| crystal | symmetry | case | functional | remark | formation energy at the VBM for charge state +2 [eV] | formation energy at the VBM for charge state +1 [eV] | formation energy at the VBM for charge state 0 [eV] |
|---|---|---|---|---|---|---|---|
| ordered Mg$_{0.5}$Cd$_{0.5}$O | R3m | oxygen monovacancy (V$_{\mathrm{O}}$), Wyckoff 3a (0, 0, 0.89), at the chemical potential limit that most favors the defect | r2SCAN with HSE06 band edges | further charges may be stable | -1.74 | -0.99 | 0.04 |